1. η-AuSn₄ in Ccce: PBEsol E_f -0.1 eV per atom [experimental value: AuSn4 (η, Aea2): formation enthalpy -38.7 kJ/mol (273 K)]
2. Ti3FeS6 in R-3: MACE-MPA-0 (machine-learned potential) E_f -1.2 eV per atom
3. Sr2CoGe in R3m: r2SCAN a 4.148 Å, c lattice constant 24.82 Å, crystallographic density Dx 4.131 g/cm3, mean distance to the closest neighbouring atom 2.788 Å, shortest Sr–neighbor distance in the first coordination shell 3.181 Å, longest center-to-vertex distance in the Sr coordination polyhedron 3.183 Å
4. Ba2CoNiSb2 in P-6m2: MACE-MPA-0 (machine-learned potential) modulus of rigidity (Hill average) 19.41 GPa, Young's modulus E in the Hill approximation 50.93 GPa, C11 79.93 GPa, C12 49.85 GPa, C13 22.92 GPa, C33 65.38 GPa